- Ba2PtAuN [P4/mmm]: r2SCAN+rVV10 C_abs/V of a small sphere in water (400–700 nm) 25 μm²/μm³, C_abs/V of a small sphere in water (700–1350 nm) 13 μm²/μm³
- ScZr2N3 [P-3m1]: r2SCAN C_abs/V of a small sphere in water (400–700 nm) 51 μm²/μm³, C_abs/V of a small sphere in water (700–1350 nm) 2.0 μm²/μm³